Computed values

Formula & Symmetry & Case & Functional & Result \\
\hline
orthorhombic BaSnHf$_2$O$_6$ & Pmm2, No. 25 & - & r2SCAN & lattice constant a 4.144 Å; lattice constant b 8.285 Å; lattice constant c 4.165 Å; density 8.233 g/cm³; mean distance to the nearest neighbour 2.153 Å; shortest distance from O to its first shell of neighbours 1.997 Å \\
rhombohedral Li$_2$NbBiO$_6$ & R3, No. 146 & +3% isotropic strain within the (0001) plane & PBEsol & volume 12.4 Å³/atom \\